First-principles data

monoclinic BeCl3In [C2/m] was studied in r2SCAN+rVV10 shifted to the HSE06 gap, where its direct absorption edge (α = 1 μm⁻¹) equals 4.29 eV, its calculated blueshift of the absorption onset from the bandgap equals 0.41 eV, its direct absorption edge (α = 10 μm⁻¹) equals 4.65 eV, its α at 589 nm (direct transitions only) equals 0.00 per μm and its ideal solar conversion efficiency of a 0.5 micron thick PV cell without phonon-assisted absorption equals 0.0 %.

orthorhombic LaMg2Y2 [Cmcm] was studied in r²SCAN, where its average QTAIM charge of La equals 0.53 e, its average QTAIM charge of Y equals 0.63 e and its average QTAIM charge of Mg equals -0.85 e.

orthorhombic Ca3Sn4Y3 [Amm2] was studied in r²SCAN, where its shortest Sn–Sn bond length equals 2.86 angstrom, its minimum Ca–Sn interatomic distance equals 3.16 angstrom and its minimum Y–Sn interatomic distance equals 3.20 angstrom.

tetragonal HgMg2Se5Zn2 [I-4m2] was studied in r2SCAN+rVV10, where its electron occupation of the 5d subshell per mercury atom equals 10, its occupied Hg 5d band center relative to the valence band maximum equals -6.32 eV, its electron occupation of the 3d subshell per zinc atom equals 10, its occupied Zn 3d band center relative to the valence band maximum equals -6.40 eV, its electron occupation of the 4p subshell per selenium atom equals 5.2 and its occupied Se 4p band center relative to the valence band maximum equals -2.29 eV.